Simulation summary

Crystal	Space group	Theory	Result
Hf2CS MAX phase	P63/mmc, hexagonal	r2SCAN meta-GGA	width of the hyperbolic range of photon energy 0.00 eV; chroma C* 7; lightness L* 74; redness a* 4; yellowness b* 6; least plasma energy over polarisations 2.62 eV
TiMoAs2	Pmc21, orthorhombic	r2SCAN meta-GGA	width of the hyperbolic range of photon energy 0.00 eV; chroma C* 5; lightness L* 75.5; redness a* -2; yellowness b* 5; least plasma energy over polarisations 1.58 eV
Pt2InSb	P-6m2, hexagonal	r2SCAN+rVV10	width of the hyperbolic range of photon energy 0.00 eV; chroma C* 3; lightness L* 78.6; redness a* 2; yellowness b* 2; least plasma energy over polarisations 4.64 eV
Ti4NbCo5	P4/mmm, tetragonal	r2SCAN meta-GGA	width of the hyperbolic range of photon energy 0.00 eV; chroma C* 4; lightness L* 75; redness a* 2; yellowness b* -4; least plasma energy over polarisations 2.90 eV
Sc4SbTe4	C2/m, monoclinic	r2SCAN+rVV10	width of the hyperbolic range of photon energy 0.00 eV; chroma C* 1; lightness L* 67; redness a* -1; yellowness b* 0.0; least plasma energy over polarisations 2.37 eV
Hf4N3	R3m, rhombohedral	r2SCAN meta-GGA	width of the hyperbolic range of photon energy 0.00 eV; chroma C* 8; lightness L* 77.1; redness a* 0.00; yellowness b* 8; least plasma energy over polarisations 2.08 eV
YCoAl2	Cmcm, orthorhombic	r2SCAN meta-GGA	width of the hyperbolic range of photon energy 0.00 eV; chroma C* 2; lightness L* 77; redness a* 1; yellowness b* -2; least plasma energy over polarisations 2.95 eV
Zr3Se	P42/n, tetragonal	r2SCAN+D4	width of the hyperbolic range of photon energy 0.00 eV; chroma C* 2; lightness L* 80; redness a* 0.00; yellowness b* 2; least plasma energy over polarisations 1.43 eV
NbMo5	Cmmm, orthorhombic	r2SCAN meta-GGA	width of the hyperbolic range of photon energy 0.00 eV; chroma C* 1; lightness L* 81.7; redness a* 0.00; yellowness b* 0.0; least plasma energy over polarisations 7.40 eV
BiPdS	P213, cubic	r2SCAN meta-GGA	width of the hyperbolic range of photon energy 0.00 eV; chroma C* 4; lightness L* 74; redness a* 0.00; yellowness b* 4; least plasma energy over polarisations 2.46 eV
La2CCl	R-3m, rhombohedral	r2SCAN meta-GGA	width of the hyperbolic range of photon energy 0.57 eV; chroma C* 6; lightness L* 52; redness a* 6; yellowness b* -2; least plasma energy over polarisations 1.77 eV
TaNi5	Cmmm	r2SCAN meta-GGA	width of the hyperbolic range of photon energy 0.00 eV; chroma C* 3; lightness L* 81; redness a* 2; yellowness b* -3; least plasma energy over polarisations 2.98 eV
Zr8C3N2	C2/m, monoclinic	r2SCAN meta-GGA	width of the hyperbolic range of photon energy 0.00 eV; chroma C* 9; lightness L* 75; redness a* 1; yellowness b* 9; least plasma energy over polarisations 2.02 eV
BiInS2	P21/m, monoclinic	r2SCAN+rVV10	width of the hyperbolic range of photon energy 0.00 eV; chroma C* 2; lightness L* 67; redness a* -1; yellowness b* -2; share of sunlight that a flat surface absorbs 66 %
CuGa2Te4	I-42m	r2SCAN+rVV10	width of the hyperbolic range of photon energy 0.24 eV; chroma C* 8; lightness L* 59; redness a* -4; yellowness b* -7; least plasma energy over polarisations 2.34 eV
1T-HfTe2	-	r2SCAN+rVV10	width of the hyperbolic range of photon energy 0.00 eV; chroma C* 27; lightness L* 73; redness a* 0.00; yellowness b* 27; share of sunlight that a flat surface absorbs 57 %